r²SCAN+rVV10 predicts that orthorhombic Y3SnSe6 (Cmc21, no. 36) has an average partial charge on yttrium by Bader partitioning of 1.97 e, an average partial charge on tin by Bader partitioning of 1.07 e and an average partial charge on selenium by Bader partitioning of -1.16 e.
r²SCAN+rVV10 gives Ag3Sn3Se8 (R-3m) an average partial charge on silver by Bader partitioning of 0.38 e, an average partial charge on tin by Bader partitioning of 1.36 e and an average partial charge on selenium by Bader partitioning of -0.65 e.
r²SCAN predicts that monoclinic LaAg3Ga2 (C2/m, no. 12) has an average partial charge on lanthanum by Bader partitioning of 1.52 e, an average partial charge on silver by Bader partitioning of -0.35 e and an average partial charge on gallium by Bader partitioning of -0.23 e.
r²SCAN predicts that HfZr3C3N (R3m) has an average partial charge on hafnium by Bader partitioning of 2.04 e, an average partial charge on zirconium by Bader partitioning of 2.04 e, an average partial charge on carbon by Bader partitioning of -2.09 e and an average partial charge on nitrogen by Bader partitioning of -1.88 e.
r²SCAN+rVV10 gives Ca2AgSb (Fm-3m) an average partial charge on calcium by Bader partitioning of 1.36 e, an average partial charge on silver by Bader partitioning of -1.01 e and an average partial charge on antimony by Bader partitioning of -1.71 e.
r²SCAN predicts that orthorhombic SrGe (Cmcm, no. 63) has an average partial charge on strontium by Bader partitioning of 1.30 e and an average partial charge on germanium by Bader partitioning of -1.30 e.
r²SCAN predicts that cubic La7YAl8O24 (Pm-3m, no. 221) has an average partial charge on lanthanum by Bader partitioning of 2.15 e, an average partial charge on yttrium by Bader partitioning of 2.27 e, an average partial charge on aluminum by Bader partitioning of 2.60 e and an average partial charge on oxygen by Bader partitioning of -1.59 e.
r²SCAN+U gives monoclinic Fe2OF3 (C2, no. 5) an average partial charge on iron by Bader partitioning of 1.80 e, an average partial charge on oxygen by Bader partitioning of -1.23 e and an average partial charge on fluorine by Bader partitioning of -0.79 e.
r²SCAN predicts that hexagonal CaAu3 (P63/mmc, no. 194) has an average partial charge on calcium by Bader partitioning of 1.43 e and an average partial charge on gold by Bader partitioning of -0.48 e.
r²SCAN+U gives Ba2CoTeO6 (C2/m) an average partial charge on barium by Bader partitioning of 1.62 e, an average partial charge on cobalt by Bader partitioning of 1.42 e, an average partial charge on tellurium by Bader partitioning of 3.38 e and an average partial charge on oxygen by Bader partitioning of -1.34 e.
r²SCAN+U predicts that tetragonal Mg2FeF6 (P42/mnm, no. 136) has an average partial charge on magnesium by Bader partitioning of 1.80 e, an average partial charge on iron by Bader partitioning of 1.61 e and an average partial charge on fluorine by Bader partitioning of -0.87 e.
r²SCAN predicts that monoclinic Ca2Pt2In3Ga (Cm, no. 8) has an average partial charge on calcium by Bader partitioning of 1.40 e, an average partial charge on platinum by Bader partitioning of -1.58 e, an average partial charge on indium by Bader partitioning of 0.09 e and an average partial charge on gallium by Bader partitioning of 0.09 e.